Calculated properties

At the rev-vdW-DF2 level, Ti(CH<sub>3</sub>CH(CH<sub>3</sub>)O) adsorbed on Al-terminated Al<sub>3</sub>Ti(110) shows a shortest bond from adsorbate Ti to surface Al of 2.66 Å, a C-C bond length within the adsorbate of 1.52 Å, a Ti-O bond length within the adsorbate of 1.78 Å and a C-O bond length within the adsorbate of 1.42 Å.

According to rev-vdW-DF2, Ti(CH3C(CH2)CH3)F3 adsorbed on Al-terminated γ-TiAl(110) has a shortest bond from adsorbate Ti to surface Al of 2.72 Å, a shortest bond from adsorbate Ti to surface Ti of 2.91 Å, a shortest bond from adsorbate C to surface Al of 2.20 Å, a shortest bond from adsorbate F to surface Al of 1.83 Å, a longest Ti-C bond length within the adsorbate of 2.38 Å and a longest C-C bond length within the adsorbate of 1.52 Å.